Task: estimate the r2SCAN+rVV10 result for a 3-atom magnesium nucleus on the surface of monolayer MoSe₂ (lowest in energy among the heaped or upright isomers).
Answer: shortest Mg-Mg distance within the cluster 3.00 Å, shortest distance to a surface Se atom 2.74 Å, net Bader charge on the cluster 1.68 e, net Hirshfeld spin moment on the cluster 0.3 μB and adhesion energy against the free cluster frozen in this shape (positive if bound) 1.34 eV

Task: estimate the r2SCAN+rVV10 result for Mg_6 on Ru(0001)-(2×2)-O (0.25 ML, hcp sites) (most favorable lying-down configuration) (remark: the slab's magnetism may be an artefact).
Answer: shortest Mg-Mg distance within the cluster 2.95 Å, shortest distance to a surface O atom 1.96 Å, net Bader charge on the cluster 7.11 e, net Hirshfeld spin moment on the cluster 0.0 μB and adhesion energy against the free cluster frozen in this shape (positive if bound) 12.98 eV

Q: What does r2SCAN+rVV10 give for Mg_5 on H-terminated Si(100)-(2×1), one H per dimer atom (most favorable lying-down configuration) (remark: a lower flat form between the capping groups may have been missed; the flat form isn't level)?
A: The shortest Mg-Mg distance within the cluster is 3.04 Å, the shortest distance to a surface H atom is 2.26 Å, the net Bader charge on the cluster is 1.14 e, the net Hirshfeld spin moment on the cluster is 0.0 μB and the adhesion energy against the free cluster frozen in this shape (positive if bound) is 1.20 eV.

Q: What does r2SCAN+rVV10 give for the GaAs(110)-supported Mg_4 cluster (bare support) (lowest in energy among the heaped or upright isomers) (remark: the heaped form may be barely stable, or a saddle)?
A: The shortest Mg-Mg distance within the cluster is 2.80 Å, the shortest distance to a surface Ga atom is 2.58 Å, the net Hirshfeld spin moment on the cluster is 0.0 μB and the adhesion energy against the free cluster frozen in this shape (positive if bound) is 3.89 eV.